Calculated properties

Calculations on cleavage fracture on a (111) plane decorated with Sn_Rh substitutional defects in rhodium in Fm-3m (Sn coverage 4.0 atoms nm⁻² or 1 per 4 primitive 1×1 cells, no net cell charge, cleavage through a 2.19 Å interlayer gap) with r²SCAN (remark: this method missed its lab check) yield a change in the relaxed work of separation per Sn atom (its segregation energy from the crystal to the new surface, negative if it embrittles) of -1.25 eV and a relative change in the relaxed work of separation (from the pure crystal's) of -17.6 %.